crystal  symmetry  method  largest lasting moment of a d shell in the paramagnet [μB]  largest instantaneous moment of a d shell [μB]  mass enhancement of the quasiparticles
Pd3Pb  No. 166  PBEsol+DMFT  0.000  0.663  1.033